Computed values

crystal; space group; system; method; result
Sc₈C₃O; R3̄m, No. 166; neutral Sc-site vacancy (V_Sc) (next to 2 C and 1 O), 48-atom cell; SOGGA; DOS near E_F (about ±0.4 eV) 0.733 states/eV per atom
NiAu₈ (001); I4/mmm, No. 139; 8.0 Å film; mBEEF; WF 5.18 eV
HfTa₃Si₂ (110); Fmm2, No. 42; 6.6 Å film; PET-OMAD-S (machine-learned potential); surface energy γ 2.57 J/m2
VRuMo₂O₁₀; P4, No. 75; neutral O-site vacancy (v_O) (next to 1 V), 28-atom cell, from the pure elements; PBEsol; E_form 3.19 eV
Ti₃ZnN (101̄0); P6₃/mmc, No. 194; 19.6 Å film; r²SCAN; "average nearest-neighbor distance 2.202 Å; film thickness t from the outermost nuclear positions 18.02 Å; min. internuclear distance 2.031 Å"
CaV2O6; C2/m; Se substituting for O (site 1 of 3), 1 in 36; HSE06; "calculated largest eigenvalue gap in the neighborhood of the Fermi level 2.873 eV; calculated energy gap between occupied and unoccupied states 2.873 eV"
TaV₂Ge₆ (001); C222, No. 21; 13.2 Å film; PBEsol; net magnetic moment μ 0.17 μB/atom
MgHfPtZn; F-43m; (110) surface, 6.8 Å film; r2SCAN+D3(BJ)+SOC; WF 4.13 eV
Rb₄NiO₄; C2/m, No. 12; -; r²SCAN; min. internuclear distance 1.806 Å
Ti₃RhZn₂; P4mm, No. 99; Hg on the Zn site (Hg_Zn) (next to 1 Rh, 9 Ti and 4 Zn), 1 in 8; r²SCAN; "a 3.168 Å; unit-cell parameter c 9.251 Å; avg. dopant–NN distance (14 neighbors) 2.965 Å; change in average atomic volume 1.763 %"
Pt2Ni3Al5; P2/m; (110) surface, 10.9 Å film; r²SCAN; DOS near E_F (about ±0.2 eV) 0.427 states/eV per atom
Y₁₀Ga₃As₃; P6̄2m, No. 189; -; r²SCAN; "a 8.496 Å; unit-cell parameter c 6.442 Å"
NaZnP; P6₃/mmc, No. 194; Al on the Zn site (Al_Zn), 1 in 8; PBEsol; substitutional energy 0.91 eV
Fe₃Al₄; I4/mmm, No. 139; Os on the Fe site (Os_Fe) (9-fold site), 1 in 15; PBEsol+DMFT; "largest persistent d-electron local moment in the paramagnet 1.247 Bohr magnetons; max. instantaneous d moment 2.028 Bohr magnetons"
Al8As7Sb; Cm; neutral O interstitial, 48-atom cell; r²SCAN; maximum displacement of a host atom from its unrelaxed position 0.817 Å
Ag₆GaAl; P4/mmm, No. 123; Cd on the Ag site (Cd_Ag) (next to 8 Ag and 4 Ga), 1 in 24; r2SCAN+D3(BJ); DOS near E_F (about ±0.4 eV) 0.284 states/eV per atom